According to r2SCAN meta-GGA, a Ga atom (bonded to 4 O; 2.71 Å from the defect) at interstitial H (charge -1; as a hydroxyl; nearest metals Ga at 2.3 Å, Ga at 2.3 Å, Ga at 2.7 Å, In at 2.8 Å and In at 2.9 Å) in amorphous 2:3:1 indium-gallium-zinc oxide (remark: such values missed their lab check; a learned potential made the glass; metals trap two of the electrons, and in HSE06 such forms are almost never as stable as charge +1; the sign means little, as η is near 1) has a quadrupole coupling C_Q of ⁷¹Ga of -12.5 MHz and a field-gradient asymmetry η of 0.98.
According to r²SCAN with semicore states, a Ga atom (bonded to 4 O at 1.81 to 1.92 Å) (the higher in coupling of 2 such) in amorphous 1:4:1 indium-gallium-zinc oxide (pristine, quenched model 7) (remark: such values missed their lab check; a learned potential made the glass) has a quadrupole coupling C_Q of ⁷¹Ga of 16.7 MHz.